{"compound": "reactant complex of the gas-phase protolysis Ir(EtCp)(cod) + CH3OH → Ir(CH3O)(cod) + EtCpH", "system": "singlet; EtCpH: 1-ethylcyclopentadiene, cod: 1,5-cyclooctadiene", "method": "ωB97M-V//ωB97X-D3(BJ)", "remark": "not checked against measurements", "ΔH_298 with respect to the isolated reactants [kJ mol⁻¹]": -27.9}
{"compound": "isolated system of one neutral oxygen atom and one neutral chromium atom", "system": "state: lowest found, energy reference: free atoms", "method": "scalar-relativistic LDA", "remark": "not checked against measurements", "E_int at R = 0.9 Å [eV]": 32.25, "E_int at R = 1 Å [eV]": 16.06, "E_int at R = 1.1 Å [eV]": 6.107, "E_int at R = 1.2 Å [eV]": 0.054, "E_int at R = 1.3 Å [eV]": -3.392, "E_int at R = 1.4 Å [eV]": -5.386}
{"compound": "cubic tantalum", "space_group": "Im3̄m, #229", "system": "(5 5 2̄) facet, vicinal to (110), no surface reconstruction", "method": "LDA on rescaled PBEsol geometries", "remark": "not checked against measurements", "E_vac − EF [eV]": 4.5}
{"compound": "O-precovered Ru(0001) (0.25 ML, hcp sites, 2×2)", "system": "O atom (in O2; bonded to O, and to Ru of the surface) of reacted O3 (split into O (on Ru) and O2 (on Ru)), surface concentration Γ = 0.99 nm⁻²", "method": "RPBE ΔSCF on r²SCAN+rVV10 geometries", "remark": "other products may be lower", "binding energy of the O 1s photoemission line (zero at the Fermi level, calibrated using one measured line) [eV]": 530.47}